Simulation summary

O vacancy near the interface of SiO2 on a Si0.75Ge0.25(001) layer strained to the Si lattice, 5.7 Å into the amorphous SiO2 from interface 1, total charge 0, reaction: Si-Si + HCl → Si-Cl + H-Si
functional: r²SCAN+rVV10
remark: one path at one site in one model; an end point may not be fully relaxed; may include a change elsewhere in the stack; not checked against measurements
energy of the final state relative to the neutral site alone and HCl in the gas: -1.54 eV